{"formula": "Rh3Co7", "sg": "P-6m2", "case": "Zn substituting for Co (site 3 of 4), 4.76% Zn", "xc": "GGA-PBEsol", "DOS within ~0.4 eV of EF [states/eV per atom]": 1.145, "spin polarization P close to the Fermi level [%]": -20.19, "net spin magnetisation per cell [μB]": 38.66, "maximum local spin moment [μB]": 1.814}
{"formula": "Ir2TiWO8", "sg": "No. 35", "case": "neutral missing O atom (VO) (site 2 of 4), calculated in a cell of 24 atoms", "xc": "r²SCAN", "DOS within ~0.4 eV of EF [states/eV per atom]": 0.102}
{"formula": "infinite-layer barium cuprate", "xc": "HSE03", "DOS within ~0.4 eV of EF [states/eV per atom]": 0.154}
{"formula": "Mg3TiTa3N8", "sg": "R-3m", "case": "neutral Mg interstitial, 30-atom cell", "xc": "rev-vdW-DF2", "DOS within ~0.4 eV of EF [states/eV per atom]": 0.255}
{"formula": "Sr2AuZn4Ge3", "sg": "C222", "case": "K substituting for Sr, 1 in 6", "xc": "GGA-PBEsol", "DOS within ~0.4 eV of EF [states/eV per atom]": 0.306}
{"formula": "Y8Ge5Te", "sg": "No. 82", "case": "neutral antisite Y on the Ge sublattice (YGe) (site 1 of 2), calculated in a cell of 28 atoms", "xc": "HSE", "DOS within ~0.4 eV of EF [states/eV per atom]": 0.650}
{"formula": "Cu2Au3Zr3", "sg": "No. 189", "xc": "r2SCAN+SOC", "DOS within ~0.4 eV of EF [states/eV per atom]": 0.819}
{"formula": "Zr2Mg", "sg": "No. 12", "case": "Zr-site Na (NaZr), 1 in every 24 substituted", "xc": "r²SCAN", "DOS within ~0.4 eV of EF [states/eV per atom]": 0.757}
{"formula": "BaMg6Zn4", "sg": "P-6m2", "xc": "HSE", "DOS within ~0.4 eV of EF [states/eV per atom]": 0.351}
{"formula": "B20 nickel monosilicide", "case": "Si-site Co (CoSi), 1 in every 16 substituted", "xc": "HSE", "DOS within ~0.4 eV of EF [states/eV per atom]": 0.229}
{"formula": "Pt3HfY2Si4", "sg": "No. 115", "case": "neutral Hf interstitial (Hf_i), calculated in a cell of 30 atoms", "xc": "r2SCAN-L", "DOS within ~0.4 eV of EF [states/eV per atom]": 0.433}
{"formula": "LiRaAgAs2", "sg": "I-4m2", "case": "S substituting for As, 1 in 10", "xc": "GGA-PBEsol", "DOS within ~0.4 eV of EF [states/eV per atom]": 0.226}
{"formula": "NbZr2HfN4", "sg": "No. 123", "case": "Zr-site Na (NaZr), 1 in every 8 substituted", "xc": "r2SCAN+SOC", "DOS within ~0.4 eV of EF [states/eV per atom]": 0.317}
{"formula": "Sc2SiS", "sg": "No. 63", "case": "Si-site Ge (GeSi), 1 in every 8 substituted", "xc": "r²SCAN", "DOS within ~0.4 eV of EF [states/eV per atom]": 0.480}
{"formula": "HfWN2", "sg": "P-6", "xc": "r²SCAN", "DOS within ~0.4 eV of EF [states/eV per atom]": 0.155}
{"formula": "Ni2RhV", "sg": "No. 123", "xc": "LDA", "DOS within ~0.4 eV of EF [states/eV per atom]": 1.118}
{"formula": "YB6 (yttrium hexaboride)", "sg": "No. 221", "case": "Y-site Pb (PbY), 1 in every 8 substituted", "xc": "r²SCAN", "DOS within ~0.4 eV of EF [states/eV per atom]": 0.120}
{"formula": "CoYC", "sg": "No. 131", "xc": "r²SCAN", "DOS within ~0.4 eV of EF [states/eV per atom]": 0.462, "spin polarization P close to the Fermi level [%]": -20.40, "maximum local spin moment [μB]": 1.239}
{"formula": "SnAg2", "sg": "No. 189", "case": "Ag-site Pb (PbAg) (13-fold site), 1 in every 18 substituted", "xc": "HISS", "remark": "doubtful: it relaxed to a cell whose proportions differ from the given one's by over 8%", "DOS within ~0.4 eV of EF [states/eV per atom]": 0.259}
{"formula": "Ca4GeP", "sg": "P4/mmm", "case": "Sc substituting for Ca, 1 in 16", "xc": "r2SCAN+SOC", "DOS within ~0.4 eV of EF [states/eV per atom]": 0.411}
{"formula": "Ta2TiZrSi8", "sg": "No. 5", "case": "Ta-site Nb (NbTa), 1 in every 6 substituted", "xc": "HSE", "DOS within ~0.4 eV of EF [states/eV per atom]": 0.337}
{"formula": "Pt4Y2Ge3Si", "sg": "No. 115", "case": "neutral antisite Si on the Pt sublattice (SiPt) (site 2 of 3), calculated in a cell of 30 atoms", "xc": "r2SCAN+D3(BJ)-ATM", "DOS within ~0.4 eV of EF [states/eV per atom]": 0.352}
{"formula": "Al2ZnCu2", "sg": "No. 13", "case": "Zn-site Ga (GaZn), 1 in every 6 substituted", "xc": "r²SCAN", "DOS within ~0.4 eV of EF [states/eV per atom]": 0.211}
{"formula": "SnMnSb2O8", "sg": "No. 65", "case": "neutral missing O atom (VO) (next to 1 Mn, 1 Sb and 1 Sn), calculated in a cell of 24 atoms", "xc": "HSE", "remark": "not the ground state", "DOS within ~0.4 eV of EF [states/eV per atom]": 0.028, "spin polarization P close to the Fermi level [%]": 70.78, "net spin magnetisation per cell [μB]": 10, "maximum local spin moment [μB]": 4.337}